DFT results

PET-OMat-S (machine-learned potential) run on B1 NbC, (001) in-plane biaxial strain of -1.6% finished: lowest zone-center optical phonon frequency (negative if imaginary) = 456.8 1/cm
MACE-MPA-0+D3(BJ) (machine-learned potential) run on Sc3In2N5 (space group R-3m), (0001) in-plane biaxial strain of -0.75% finished: lowest zone-center optical phonon frequency (negative if imaginary) = 80.85 1/cm
DFT-PBEsol run on CoRuAl2 (space group P4/mmm), -1.5% uniaxial strain along [001] finished: lowest zone-center optical phonon frequency (negative if imaginary) = 183.7 1/cm
PET-OMAD-S (machine-learned potential) run on BiTeI, 2D sheet, -0.75% equibiaxial in-plane strain finished: lowest zone-center optical phonon frequency (negative if imaginary) = 62.93 1/cm
PBE+D3(BJ) run on Hg2SeTe (space group P3m1) finished: lowest zone-center optical phonon frequency (negative if imaginary) = 13.03 1/cm
PBE+D3(BJ) run on GaSbSe2Te (space group R3m) finished: lowest zone-center optical phonon frequency (negative if imaginary) = 39.58 1/cm
DFT-PBEsol run on LaAgZnAs2 (space group P3m1) finished: lowest zone-center optical phonon frequency (negative if imaginary) = 54.69 1/cm
rigid-ion Morse (force field) run on BaCaTi2O6 (space group P4mm) (remark: doubtful: it relaxed to a cell whose proportions differ from the given one's by over 8%) finished: lowest zone-center optical phonon frequency (negative if imaginary) = 87.93 1/cm
DFT-PBEsol run on 4H-ZnS (space group P63mc) finished: lowest zone-center optical phonon frequency (negative if imaginary) = 56.82 1/cm
MACE-MPA-0 (machine-learned potential) run on AgGaOS (space group R3m) finished: lowest zone-center optical phonon frequency (negative if imaginary) = -72.74 1/cm
DFT-r2SCAN run on Pt3Au (space group Pm-3m) finished: lowest zone-center optical phonon frequency (negative if imaginary) = 110.6 1/cm
PET-OMat-S (machine-learned potential) run on Ba2NbTiO6 (space group P4/mmm) finished: lowest zone-center optical phonon frequency (negative if imaginary) = -62.99 1/cm